Simulation summary

At the B2GP-PLYP-D3(BJ)//ωB97X-D3(BJ) level, the gas-phase dissociative electron attachment e⁻ + S(NHMe)(NEtMe) → S(NEtMe)⁻ + NHMe (remark: not checked against measurements) shows a thermochemical threshold at 0 K of 1.02 eV.
At the PBE0-D3(BJ)//ωB97X-D3(BJ) level, the gas-phase dipolar dissociation e⁻ + ScCl3·THF → ScCl2·THF⁺ + Cl⁻ + e⁻ (thf: tetrahydrofuran) (remark: not checked against measurements) shows a thermochemical threshold at 0 K of 7.49 eV.
At the PBE0-D3(BJ)//ωB97X-D3(BJ) level, the gas-phase dissociative electron attachment e⁻ + Co(acac)(CO) → Co(CO)⁻ + acac (acac: acetylacetonato) (remark: not checked against measurements) shows a thermochemical threshold at 0 K of 3.73 eV.
According to B2GP-PLYP-D3(BJ)//ωB97X-D3(BJ), the gas-phase dissociative ionization e⁻ + Co(CO)2(NO)(SMe2) → Co(CO)2(NO) + Me2S⁺ + 2 e⁻ (remark: not checked against measurements) has a thermochemical threshold at 0 K of 9.84 eV.
At the CCSD(T)//ωB97X-D3(BJ) level, the CF3CF2CHOH + H⁻ channel of DEA to gaseous C2F5CH2OH (parent molecule: 2,2,3,3,3-pentafluoro-1-propanol) (remark: not checked against measurements) shows a thermochemical threshold at 0 K of 3.34 eV.
At the ωB97M-V//ωB97X-D3(BJ) level, the gas-phase dissociative electron attachment e⁻ + V(NtBu)Cl3 → V(NtBu)Cl2 + Cl⁻ (remark: not checked against measurements; the double hybrid and the other functionals disagree) shows a thermochemical threshold at 0 K of -0.32 eV.
According to PBE0-D3(BJ)//ωB97X-D3(BJ), the EI channel yielding rearranged C5H7O2⁺ and neutral Pd(NH2) from gas-phase Pd(NH2)(C5H7O2), with 2 electrons outgoing (acac: acetylacetonato) (remark: not checked against measurements) has a thermochemical threshold at 0 K of 11.25 eV.
According to CCSD(T)//ωB97X-D3(BJ), the gas-phase electron–CHF2CF2CHF2 collision process yielding the CHF2CF2CF2⁺ fragment ion, a neutral H atom and 2 free electrons (parent molecule: 1,1,2,2,3,3-hexafluoropropane) has a thermochemical threshold at 0 K of 13.28 eV.